- diamond(001)-2x1, H-covered except at the site, reaction NH3(g) → NH2* + H* (dissociative adsorption) at the two atoms of one dimer (bare C and bare C), 1.01 nm² slab cell: transition-state theory on HSE06-D3(BJ)//r²SCAN+rVV10 (remark: r2SCAN+rVV10 missed its lab check on barriers) log rate (base 10, s⁻¹ per free site) with the gas at 1 Torr as the initial state, at 700 °C 0.2, log rate (base 10, s⁻¹ per free site) with the gas at 1 Torr as the initial state, at 900 °C 0.7, log rate (base 10, s⁻¹ per free site) with the gas at 1 Torr as the initial state, at 1100 °C 1.1
- α-cristobalite SiO2(101) with 4.9 single silanols per nm², reaction O-Sb(OEt)2* + H2S → O-Sb(OEt)(SH)* + EtOH (co-reactant's ligand exchange; following O-H* + Sb(OEt)3 → O-Sb(OEt)2* + EtOH; the grafted Sb is bonded to one O of the surface), 1.63 nm² cell: transition-state theory on RPBE//r²SCAN+rVV10 (remark: r2SCAN+rVV10 missed its lab check on barriers) log rate (base 10, s⁻¹ per free site) with the gas at 1 Torr as the initial state, at 100 °C -5.7, log rate (base 10, s⁻¹ per free site) with the gas at 1 Torr as the initial state, at 200 °C -4.2, log rate (base 10, s⁻¹ per free site) with the gas at 1 Torr as the initial state, at 300 °C -3.2, log rate (base 10, s⁻¹ per free site) with the gas at 1 Torr as the initial state, at 400 °C -2.5
- chlorine-passivated germanium (001) surface with 2×1 periodicity, reaction Ge2H6(g) + Cl* → GeH3* + GeH3Cl(g) (exchange with a surface group; the two bonds swap partners) at a surface Sn atom next to Ge, 2.56 nm² slab cell: transition-state theory on RPBE//r²SCAN+rVV10 (remark: not checked against measurements; other bonds change too; this method's largest rise lies between other states) log rate (base 10, s⁻¹ per free site) with the gas at 1 Torr as the initial state, at 300 °C -14.1, log rate (base 10, s⁻¹ per free site) with the gas at 1 Torr as the initial state, at 400 °C -11.6, log rate (base 10, s⁻¹ per free site) with the gas at 1 Torr as the initial state, at 500 °C -9.7
- β-ZrF4(-111), ligand transfer F* + BBr3 → Br* + BFBr2, which hands Br to a top Zr atom (originally bonded to 6 F), 1.80 nm² cell: transition-state theory on rev-vdW-DF2//r²SCAN+rVV10 (remark: r2SCAN+rVV10 missed its lab check on barriers) lg(r/s⁻¹) per free surface site at 150 °C, starting from the gas at a pressure of 1 Torr -1.0, lg(r/s⁻¹) per free surface site at 250 °C, starting from the gas at a pressure of 1 Torr -0.7, lg(r/s⁻¹) per free surface site at 350 °C, starting from the gas at a pressure of 1 Torr -0.4, log10 of the kinetic constant in s⁻¹ for the adsorbed molecule passing over the barrier at 150 °C 6.5, log10 of the kinetic constant in s⁻¹ for the adsorbed molecule passing over the barrier at 250 °C 7.6, log10 of the kinetic constant in s⁻¹ for the adsorbed molecule passing over the barrier at 350 °C 8.3
- Ge(110), with one H on each top Ge atom, etch step Br2(g) → Br (on a further Ge) + Br (on the site's own Ge), with the surface's Ge-Ge and Ge-Ge parted, and Ge-H formed (the first reaction of Br2 near the Ge-Ge chain bond of (*Ge)(*GeH)2GeH), 1.36 nm² cell: transition-state theory on r²SCAN+rVV10 (remark: this method missed its lab check on barriers; another bond may react more easily) log10 of the rate of passage through the TS in s⁻¹ per free site from the gas-phase reactant at 1 Torr and 25 °C -4.7, log10 of the rate of passage through the TS in s⁻¹ per free site from the gas-phase reactant at 1 Torr and 250 °C -1.3, log10 of the rate of passage through the TS in s⁻¹ per free site from the gas-phase reactant at 1 Torr and 600 °C 0.6, log base 10 of the per-second reaction rate constant of the adsorbed species at 25 °C -0.1, log base 10 of the per-second reaction rate constant of the adsorbed species at 250 °C 5.7, log base 10 of the per-second reaction rate constant of the adsorbed species at 600 °C 8.8
- α-Al2O3(0001) bearing 15.3 bridging OH per nm² (hydroxylated), reaction O-H* + TiBr4 → O-TiBr3* + HBr (first ligand exchange), periodic cell with a 1.37 nm² cross section: transition-state theory on rev-vdW-DF2//r²SCAN+rVV10 (remark: r2SCAN+rVV10 missed its lab check on barriers) lg(r/s⁻¹) per vacant site for reaction from the gas phase at 300 °C and 1 Torr 1.6, lg(r/s⁻¹) per vacant site for reaction from the gas phase at 400 °C and 1 Torr 1.5, base-10 log of the elementary-step rate constant, in s⁻¹, from the adsorbed initial state at 100 °C 3.1, base-10 log of the elementary-step rate constant, in s⁻¹, from the adsorbed initial state at 200 °C 5.3, base-10 log of the elementary-step rate constant, in s⁻¹, from the adsorbed initial state at 300 °C 6.8, base-10 log of the elementary-step rate constant, in s⁻¹, from the adsorbed initial state at 400 °C 7.8
- (0001) surface of LaF3, ligand transfer F* + SiI4 → I* + SiFI3, which hands I to a top La atom (originally bonded to 9 F), lateral cell area of 1.33 nm²: transition-state theory on r²SCAN+rVV10 (remark: this method missed its lab check on barriers; other bonds change too) lg(r/s⁻¹) per free surface site at 150 °C, starting from the gas at a pressure of 1 Torr 2.1, lg(r/s⁻¹) per free surface site at 250 °C, starting from the gas at a pressure of 1 Torr 1.8, lg(r/s⁻¹) per free surface site at 350 °C, starting from the gas at a pressure of 1 Torr 1.5, log10 of the kinetic constant in s⁻¹ for the adsorbed molecule passing over the barrier at 150 °C 6.3, log10 of the kinetic constant in s⁻¹ for the adsorbed molecule passing over the barrier at 250 °C 7.5, log10 of the kinetic constant in s⁻¹ for the adsorbed molecule passing over the barrier at 350 °C 8.3
- (10-14) surface of NiCl2, ligand transfer Cl* + CH3COOH → CH3COO* + HCl, which hands CH3COO to a top Ni atom (originally bonded to 5 Cl), lateral cell area of 1.44 nm²: transition-state theory on ωB97M-V//r²SCAN+rVV10 (remark: r2SCAN+rVV10 missed its lab check on barriers; the products lie above the transition state) lg(r/s⁻¹) per free surface site at 150 °C, starting from the gas at a pressure of 1 Torr 0.0, lg(r/s⁻¹) per free surface site at 250 °C, starting from the gas at a pressure of 1 Torr 0.1, lg(r/s⁻¹) per free surface site at 350 °C, starting from the gas at a pressure of 1 Torr 0.3, log10 of the kinetic constant in s⁻¹ for the adsorbed molecule passing over the barrier at 150 °C 0.9, log10 of the kinetic constant in s⁻¹ for the adsorbed molecule passing over the barrier at 250 °C 3.2, log10 of the kinetic constant in s⁻¹ for the adsorbed molecule passing over the barrier at 350 °C 4.8